diamond-cubic Ge (Fd-3m), N on Ge's site next to interstitial O, at the measured lattice, charge -1 by r²SCAN (remark: such values missed their lab check; one k-point can split like atoms by about 0.3 eV) → ΔE_B(Ge 2p) w.r.t. perfect bulk (initial-state approx., 1 atom, 1.2 Å from defect center) -0.08 eV, ΔE_B(Ge 2p) w.r.t. perfect bulk (initial-state approx., 1 atom, 2.2 Å from defect center) 0.37 eV, ΔE_B(Ge 2p) w.r.t. perfect bulk (initial-state approx., 1 atom, 2.9 Å from defect center) -1.00 eV, ΔE_B(Ge 2p) w.r.t. perfect bulk (initial-state approx., 1 atom, 3.1 Å from defect center) -0.34 eV, initial-state ΔE_B(Ge 2p), defective minus perfect crystal, for a single atom 3.2 Å from the defect centre (lower signed value of 2 site types there) -0.21 eV, initial-state chemical shift of the germanium 2p binding energy, referenced to the perfect lattice, for the atom with the higher value of 2 distinct kinds lying 3.2 Å from the centre of the defect 0.09 eV